First-principles data

## low-density non-crystalline InGaZnO4 (mass density 5.53 g/cm³), Ga atom (bonded to 4 O; 3.05 Å from the defect) at an O vacancy holding one H (charge +1; as H on metal; the missing O was bonded to 1 Ga and 2 Zn; nearest metals Ga at 1.7 Å, Zn at 2.0 Å, Ga at 3.0 Å, Zn at 3.1 Å and Ga at 3.7 Å)
r2SCAN meta-GGA results
remark: such values missed their lab check; a learned potential made the glass
quadrupole coupling C_Q of ⁷¹Ga: 11.9 MHz
field-gradient asymmetry η: 0.70